Computed values

crystal  symmetry  case  functional  quadrupolar coupling constant CQ of ¹¹⁵In [MHz]  electric field gradient asymmetry parameter  Voronoi spin population of the atom [electrons]
bixbyite In₂O₃  Ia3̄, #206  Pd dopant on an In site, charge 0, spin 1/2, on the In site with 6 O at a mean 2.18 Å, about Ci symmetry, nucleus: In with 6 O at 2.13 to 2.23 Å, 3.32 Å from the atom with the most spin, mean of 2 alike  hybrid DFT (HSE06)  124  0.78  0.000